## NaBF4 in No. 121
GGA-PBE results
magnetic moment: 0.0 μ_B/atom

## SrMgH4 in No. 36
GGA-PBE results
magnetic moment: 0.0 μ_B/atom

## Y2Rh3Sn5 in No. 36
r2SCAN meta-GGA results
magnetic moment: 0.0 μ_B/atom

## Mn3CoP4 in No. 6
r2SCAN meta-GGA results
magnetic moment: 0.0 μ_B/atom

## KTiNbO5 in No. 62
r2SCAN+rVV10 results
magnetic moment: 0.0 μ_B/atom

## PaURh2 in No. 216
r2SCAN meta-GGA results
magnetic moment: 0.3 μ_B/atom

## Sr2GdTaO6 in No. 87
HSE06 hybrid DFT results
magnetic moment: 0.7 μ_B/atom

## Zr6RhSn2 in No. 189
r2SCAN meta-GGA results
magnetic moment: 0.0 μ_B/atom

## Ti4NiBi2 in No. 140
GGA-PBE results
magnetic moment: 0.0 μ_B/atom

## SrZrMoO6 in No. 18
GGA-PBE results
magnetic moment: 0.0 μ_B/atom

## NaY(CO3)2 in No. 148
HSE06 hybrid DFT results
magnetic moment: 0.0 μ_B/atom

## Hf3Zr2FeSn3 in P63/mcm
r2SCAN meta-GGA results
magnetic moment: 0.1 μ_B/atom

## RbTl2AlF6 in No. 225
r2SCAN0 results
magnetic moment: 0.0 μ_B/atom

## Th3NbIn2Sn3 in P63/mcm
r2SCAN meta-GGA results
magnetic moment: 0.0 μ_B/atom

## ordered InI0.5Cl0.5 in No. 38
r2SCAN meta-GGA results
magnetic moment: 0.0 μ_B/atom

## NaNb2O4 in No. 25
r2SCAN meta-GGA results
magnetic moment: 0.1 μ_B/atom

## BaPdP2 in No. 63
r2SCAN meta-GGA results
magnetic moment: 0.0 μ_B/atom

## VFe2As in No. 139
GGA-PBE results
magnetic moment: 0.0 μ_B/atom

## RbKCl in No. 160
r2SCAN+rVV10 results
magnetic moment: 0.0 μ_B/atom

## AgCa2YSe4 in No. 123
GGA-PBEsol results
magnetic moment: 0.0 μ_B/atom

## BaCoSi2O6 in No. 15
r2SCAN+U results
remark: the magnetic order is undecided
magnetic moment: 0.0 μ_B/atom

## Tc5Si3 in I4/mcm
r2SCAN meta-GGA results
magnetic moment: 0.0 μ_B/atom

## RbCu4S3 in P4/mmm
r2SCAN meta-GGA results
magnetic moment: 0.0 μ_B/atom

## MnCrTe2 in No. 164
r2SCAN+rVV10 results
magnetic moment: 0.0 μ_B/atom

## Li4NiCu7Si4 in No. 215
r2SCAN meta-GGA results
magnetic moment: 0.0 μ_B/atom

## LaBi(BO3)2 in No. 4
GGA-PBE results
magnetic moment: 0.0 μ_B/atom

## Cu3FeSnS5 in No. 8
r2SCAN meta-GGA results
magnetic moment: 0.0 μ_B/atom

## U4ZrC3 in R-3m
GGA-PBE results
magnetic moment: 0.0 μ_B/atom

## WMnFe in No. 74
r2SCAN meta-GGA results
magnetic moment: 0.0 μ_B/atom

## LiMn2AsO6 in No. 146
r2SCAN meta-GGA results
magnetic moment: 0.2 μ_B/atom

## Hf5NiOs4 in No. 63
r2SCAN meta-GGA results
magnetic moment: 0.0 μ_B/atom

## Fe2GeO5 in No. 141
PBE+U results
magnetic moment: 0.0 μ_B/atom